{"formula": "Y6RhIn2", "sg": "P-62m", "case": "neutral Y vacancy (13-fold site), 27-atom cell", "xc": "r²SCAN", "mean outward shift of the defect site's first shell of neighbours [Å]": 0.019, "largest shift of a host atom [Å]": 0.390}
{"formula": "L12 FeNi₃", "case": "Pd on the Fe site (Pd(Fe)), 1 out of 8", "xc": "HSE06", "density of states within about 0.4 eV of the Fermi level [states/eV per atom]": 0.262, "spin polarisation near the Fermi level [%]": -18.41, "net spin moment of the cell [μB]": 42.93, "largest spin moment on one atom [μB]": 3.492}
{"formula": "Mo₃W₆Nb₂", "sg": "C2/m, monoclinic", "case": "(100) facet, 14.2 Å thick layer", "xc": "HSE06", "remark": "doubtful: it includes the strain energy of another functional's geometry", "surface energy [J/m2]": 3.82}
{"formula": "NbTe5", "sg": "Cmcm", "case": "neutral Te vacancy (6-fold site), 36-atom cell, Nb-rich", "xc": "r2SCAN+rVV10", "remark": "doubtful: it includes the strain energy of another functional's geometry", "defect formation energy [eV]": 0.20}
{"formula": "Cs2MnCl6", "sg": "Fm-3m", "case": "(110) surface, 7.2 Å film", "xc": "WC", "net moment [μB/atom]": 0.33}
{"formula": "Al₃AuPt₂Zr₃", "sg": "P31m, trigonal", "case": "Ni on the Pt site (Ni(Pt)), 1 out of 6", "xc": "MACE-MPA-0 (machine-learned potential)", "remark": "doubtful: it relaxed to a cell whose proportions differ from the given one's by over 8%", "substitution energy [eV]": 1.34}
{"formula": "Zn₂CaRb₂Se₄", "sg": "C2/m, monoclinic", "case": "(010) facet, 6.2 Å thick layer", "xc": "HSE06", "surface energy [J/m2]": 0.52}
{"formula": "Cd3HgSeTe3", "sg": "Cm", "case": "(010) surface, 11.3 Å film", "xc": "HSE06", "electron affinity [eV]": 4.09}
{"formula": "CdPb₅Se₃Te₃", "sg": "Pmm2, orthorhombic", "case": "neutral Pb monovacancy (V(Pb)) (site 5 of 5), 24 atoms per supercell, pure elements as reference", "xc": "r2SCAN+rVV10", "defect formation energy [eV]": 2.13}
{"formula": "AuSb", "sg": "Fm3̄m, cubic", "case": "(110) facet, 10.0 Å thick layer", "xc": "r2SCAN+SOC", "density of states within about 0.2 eV of the Fermi level [states/eV per atom]": 0.607}
{"formula": "SnZn₅Li₆", "sg": "Immm, orthorhombic", "xc": "SG4", "volume [Å³/atom]": 14.9}
{"formula": "CdAl2SnO6", "sg": "P-3m1", "case": "Ag substituting for Cd, 1 in 4", "xc": "LDA", "remark": "doubtful: it includes the strain energy of another functional's geometry", "substitution energy [eV]": 2.47}
{"formula": "Pt₃Nb", "sg": "I4/mmm, tetragonal", "case": "neutral Pt monovacancy (V(Pt)) (site 1 of 2), 36-atom host supercell, Pt-rich regime", "xc": "r²SCAN", "defect formation energy [eV]": 1.38}
{"formula": "ordered Zr₀.₅Ti₀.₅Te₂", "sg": "P2/m, monoclinic", "case": "Sc on the Ti site (Sc(Ti)), 1 out of 4", "xc": "PET-OMAD-S (machine-learned potential)", "remark": "doubtful: it includes the strain energy of another functional's geometry", "substitution energy [eV]": -0.85}
{"formula": "Al₁₂Ga₃Zn", "sg": "P4/mmm, tetragonal", "case": "neutral interstitial N atom (Nᵢ), supercell of 32 atoms", "xc": "r2SCAN+D3(BJ)", "density of states within about 0.4 eV of the Fermi level [states/eV per atom]": 0.348}
{"formula": "ordered AlP₀.₂Sb₀.₈", "sg": "I4̄, tetragonal", "case": "(100) facet, 19.0 Å thick layer", "xc": "GGA-PBEsol", "electron affinity [eV]": 4.41}
{"formula": "InNi₈", "sg": "I4/mmm, tetragonal", "case": "(110) facet, 10.7 Å thick layer", "xc": "PET-OMat-S (machine-learned potential)", "surface energy [J/m2]": 2.44}
{"formula": "IrRuO₄", "sg": "Cmmm, orthorhombic", "case": "neutral O monovacancy (V(O)) (next to 2 Ir and 1 Ru), supercell of 24 atoms", "xc": "optB88-vdW", "density of states within about 0.4 eV of the Fermi level [states/eV per atom]": 0.539}
{"formula": "Al₅Rh₆Ti", "sg": "Cmmm, orthorhombic", "xc": "mBEEF", "remark": "doubtful: it includes the strain energy of another functional's geometry", "energy of formation [eV/atom]": -1.25}
{"formula": "NiCo₂W", "case": "film, in (100) orientation,, ~9 Å thick ({110} of the parent tetragonal lattice), outermost Co replaced by Pt", "xc": "LDA", "theoretical band gap [eV]": 0.00}
{"formula": "RbCs₂AsF₆", "sg": "Fm3̄m, cubic", "case": "(110) facet, 13.3 Å thick layer", "xc": "HISS+SOC", "theoretical smallest direct gap [eV]": 5.768}
{"formula": "Mo₂VZrN₄", "sg": "P2/m, monoclinic", "xc": "vdW-DF3-opt1", "theoretical band gap [eV]": 0.00}
{"formula": "NbTi₂CN₂", "sg": "I4mm, tetragonal", "case": "(110) facet, 10.7 Å thick layer", "xc": "HSE06", "density of states within about 0.2 eV of the Fermi level [states/eV per atom]": 0.288}
{"formula": "La₃Si₂C₂", "sg": "I4/mmm, tetragonal", "case": "(100) facet, 9.5 Å thick layer", "xc": "HSE06", "work function [eV]": 3.20}
{"formula": "Cu₂Zr₂P₃", "sg": "P1̄, triclinic", "case": "neutral P interstitial (Pᵢ), 28 atoms per supercell, pure elements as reference", "xc": "HSE06", "remark": "doubtful: it includes the strain energy of another functional's geometry", "defect formation energy [eV]": 2.49}
{"formula": "GaZnMg₄", "case": "film, in (110) orientation,, t ≈ 12 Å, outermost Ga atoms replaced with In", "xc": "r²SCAN", "work function [eV]": 3.87}
{"formula": "PdLaSi", "sg": "P6₃/mmc, hexagonal", "xc": "r²SCAN", "density of states within about 0.4 eV of the Fermi level [states/eV per atom]": 0.719}
{"formula": "Zn₅Ag₂Rh", "sg": "I4/mmm, tetragonal", "case": "(100) facet, 3.9 Å thick layer", "xc": "HSE06", "remark": "doubtful", "density of states within about 0.2 eV of the Fermi level [states/eV per atom]": 0.243}
{"formula": "InAg₂Y₃", "sg": "P4/mmm, tetragonal", "case": "(101) facet, 3.4 Å thick layer", "xc": "GGA-PBEsol", "surface energy [J/m2]": 1.31}
{"formula": "Ag₄Pt₅", "sg": "I4/mmm, tetragonal", "xc": "HISS", "theoretical band gap [eV]": 0.00}
{"formula": "Ga₃AlMn₄Ir₄Fe₄", "sg": "P4̄3m, cubic", "xc": "LDA", "net moment [μB/atom]": 0.69}
{"formula": "RuIr2Co", "sg": "P4/mmm", "xc": "GGA-PBEsol", "lattice constant a [Å]": 2.665, "lattice constant c [Å]": 7.306, "density [g/cm³]": 17.42, "mean distance to the nearest neighbour [Å]": 2.603, "shortest distance between two atoms [Å]": 2.582}